DFT results

HSE06 predicts that a substitutional W impurity at the Ge site (WGe) in rutile GeO₂ (spin state with total moment 0 μB for defect charge +2 and 1 μB for defect charge +1) (remark: such values missed their lab check) has a 0 K emission peak width (FWHM) for capture of a CBM electron by the +2 charge state of 0.58 eV.
r2SCAN predicts that an O atom (bonded to 4 In and 1 Zn; 3.18 Å from the defect) at an O vacancy with one H 2.8 Å away (charge -1; as H on metal; the missing O was bonded to 3 In; the metals nearest to the vacant site are In at 1.4 Å, Zn at 2.0 Å, Zn at 2.4 Å, In at 2.5 Å and Zn at 3.2 Å) in a-InZnO (In:Zn = 2:1) (remark: not checked against measurements; a learned potential made the glass; the structure isn't a minimum in HSE06; it may ionize in a larger cell; metals trap two of the electrons, and in HSE06 such forms are almost never as stable as charge +1; without the cell's charged background, about 0.2 eV higher per unit of positive charge; with the core hole its sign may differ) has an initial-state O 1s binding energy relative to the average for oxygen in the defect-free film of 0.14 eV and an initial-state chemical shift of the O 1s XPS binding energy from the same atom's defect-free value of 0.07 eV.
PW6B95-D3(BJ)//ωB97X-D3(BJ) gives the reactant complex of the gas-phase ligand exchange NbH3Cp2 + Zn(C2H5)2 → NbH2(C2H5)Cp2 + ZnH(C2H5) (singlet state) (remark: not checked against measurements) a relative enthalpy at 298 K (vs. separated reactants) of -47.8 kJ/mol.
r²SCAN+rVV10 gives Hf₀.₇₅Zr₀.₂₅O₂, tetragonal, S.G. P42/nmc, 3.12% of cation sites occupied by Ge (cell and ions relaxed to zero stress, single Hf₂₃Zr₈GeO₆₄ SQS cell) a Ge effective coordination number of 4.0, an average length of bonds to Ge of 1.792 Å, a Hf effective coordination number of 6.5, an average length of bonds to Hf of 2.134 Å, a Zr effective coordination number of 6.7 and an average length of bonds to Zr of 2.152 Å.
LAK on r²SCAN geometries predicts that an In atom (bonded to 5 O; 3.57 Å from the defect) at two interstitial H from a split H2 (charge 0; as one H on metal and a hydroxyl; the metals nearest to either H are In at 1.7 Å, In at 2.7 Å, In at 2.8 Å, In at 2.9 Å and In at 3.2 Å) in In₂O₃ with an amorphous structure (remark: such values missed their lab check, which had only other elements; a learned potential made the glass; includes a lasting rearrangement of the glass) has a ¹¹⁵In quadrupolar coupling constant C_Q of 196 MHz.
HSE06-D3(BJ) on r²SCAN+rVV10 geometries gives a single Br atom on pristine freestanding graphene (transition-state structure for through-plane transport) (remark: bonds of the sheet break open) a net magnetic moment of 1 μB.
r2SCAN predicts that Mg-doped Σ3 (111)[11̄0] symmetric tilt grain boundary in bcc W (most energetically favourable site, 1 impurity atom per 0.70 nm²) has a closest Mg-W separation at the solute atom of 2.90 Å, a net atomic charge of the Mg solute (Bader) of 1.58 e and a volume of the Voronoi polyhedron around the Mg solute of 19.5 Å3.
harmonic transition-state theory on r²SCAN+rVV10//rev-vdW-DF2 predicts that RuCl₄(a) → RuCl₃(a) + Cl(a) on the Ru(0001) surface with a preadsorbed aluminum density of 13.8 atoms/nm² (slab cell with a surface area of 1.02 nm²) (remark: the same calculation in rev-vdW-DF2 missed its lab check on clean surfaces' barriers; may be too fast, as any rise to the separated fragments isn't counted; may be bound too weakly, as this method favours another spin; further bonds break past the saddle) has a log10(k_f/s⁻¹) at 200 °C of 8.3, a log10(k_f/s⁻¹) at 300 °C of 9.1, a log10(k_f/s⁻¹) at 400 °C of 9.8 and a log10 γ at 300 °C, γ = reaction probability per gas-surface collision of 0.0.
ωB97M-V/C-PCM//B3LYP-D4 gives Ti–N bond breaking by HF(aq) aided by H₃O⁺(aq) at an oxidized titanium nitride surface (cluster model: Ti(OH)₃-NH₂) (reactants plus 3 explicit H2O, preformed etchant complex conc. 1 M, incoming group attaches to the metal first) (remark: this method missed its lab check; includes the metal's uptake of water; the metal may hold too few waters) a ΔG of the product complex vs. separated reactants (25 °C) of -132.9 kJ/mol.
RPBE gives Si dangling bond with two N and one O back bonds near the Si(001)/Si₂N₂O interface (3.4 Å into the amorphous Si2N2O from interface 2, total charge 0, reaction: Si• + H2 → Si-H + H) (remark: one path at one site in one model; not checked against measurements) a reaction energy for infinitely separated reactants and products of 1.19 eV.
HISS gives an O vacancy near the interface of orthorhombic HfO2(100) on amorphous SiO2 (3.0 Å into the orthorhombic HfO2 from interface 2, at a site bonded to 4 Hf) (remark: one site in one model; the same calculation in HSE06 missed its lab check) a thermodynamic transition level (0/-2) with respect to the valence band maximum of orthorhombic HfO₂ of 5.98 eV.
r2SCAN gives vacancy-mediated Be diffusion in NiSi₂ (Fm3̄m) (substitutional on the Si site, paired with V_Si) a net Bader charge of the Be atom in the transition state of 1.55 e, a magnetic moment of Be at the transition state of 0 μB, a V_rel (saddle point) of -12.9 Å3, a minimum Be-Ni distance at the transition state of 2.37 Å and a minimum Be-Si distance at the transition state of 2.57 Å.